DFT results

Within HSE06, TlInP₂S₆ [P2₁, monoclinic] is found to have a formation enthalpy of -0.4 eV/atom. Mg₂Zn₂S₃Se [Cmm2, orthorhombic] was studied in MACE-MPA-0 (machine-learned potential), where its formation enthalpy equals -1.1 eV/atom. Within BEEF-vdW, SiGeSb₂Se₆ [R3̄, rhombohedral] (R3̄ chemical order, 100% hetero-pairs) is found to have a formation enthalpy of -0.3 eV/atom. Pb2CdSnTe4 [R3m] was studied in GGA-PBEsol, where its formation enthalpy equals -0.3 eV/atom. Y₂AuAg₃ [P4mm, tetragonal] was studied in SevenNet-0 (machine-learned potential), where its formation enthalpy equals -0.5 eV/atom. Within GGA-PBEsol, Hf3Zr2RuN6 [P3m1] is found to have a formation enthalpy of -1.4 eV/atom. Within vdW-DF-cx, CdZn₃S₂Te₂ [R3m, rhombohedral] is found to have a formation enthalpy of -0.5 eV/atom. Within GGA-PBEsol, Ge₄SnSe₂Te₃ [R3m, rhombohedral] is found to have a formation enthalpy of -0.2 eV/atom. CrIrTe [Cmcm, orthorhombic] was studied in rVV10, where its formation enthalpy equals -0.2 eV/atom. ScAg₃As₂O₈ [C2/m, monoclinic] was studied in WC (remark: doubtful: it includes the strain energy of another functional's geometry), where its formation enthalpy equals -1.3 eV/atom. MnPb₃S₂Te₂ [R3̄m, rhombohedral] was studied in r²SCAN, where its formation enthalpy equals -0.6 eV/atom. Zn2Hg2SSe3 [P3m1] was studied in PET-MAD-S 1.6 (machine-learned potential), where its formation enthalpy equals -0.5 eV/atom. Within WC, CdRhTe [F4̄3m, cubic] is found to have a formation enthalpy of -0.2 eV/atom. ZrSnS₂Se₂ [Cm, monoclinic] was studied in rev-vdW-DF2 (remark: doubtful: it includes the strain energy of another functional's geometry), where its formation enthalpy equals -0.9 eV/atom. Mn₅Au₃ [P4/mmm, tetragonal] was studied in MS1 (remark: not the ground state; doubtful: it includes the strain energy of another functional's geometry), where its formation enthalpy equals -0.1 eV/atom. Within r²SCAN+rVV10, NiOF₃ [C2/m, monoclinic] is found to have a formation enthalpy of -1.5 eV/atom.